| crystal | space group | system | method | result |
|---|---|---|---|---|
| HfO2: monoclinic HfO2 with 1 Cu, 1 F and 1 H added, and 1 O removed, in charge state +1, structure 1bc4ba | - | - | PBEsol | energy difference ΔE with respect to the starting configuration -1.66 eV |
| PbMn2O6 | P-31m | - | r2SCAN+U | mean atomic volume 10.7 Å³/atom |
| Al-doped 4H-SiC (10^18.35 cm⁻³) grown at 1700 °C with an anion share of 1 | - | - | HSE06 defect energies in mass action | base-10 logarithm of the hole concentration per cm³ 17.30; base-10 logarithm of the compensating charge per cubic centimeter 12.72; chemical potential excess over saturation -0.955 eV |
| Er2Pt | Fm-3m | (3 3 1) surface plane | r²SCAN | E_surf 1.10 J m⁻² |